First-principles data

formula	space group	system	theory	remark	result
tetragonal La₂SnO(100) surface	No. 129	9.4 Å slab	DFT-HSE06	-	calculated band gap 0.00 eV
KAg2VO4	I-42m	(100) surface, 5.8 Å film	DFT (LDA)	-	VBM depth below vacuum 5.42 eV
monoclinic CuAgCdGeTe₄	No. 5	-	ωB97X	-	calculated band gap 4.54 eV
BaGaSbF	P4/nmm	(101) surface, 8.3 Å film	DFT-HSE06	doubtful: it includes the strain energy of another functional's geometry	E_surf 0.27 J/m^2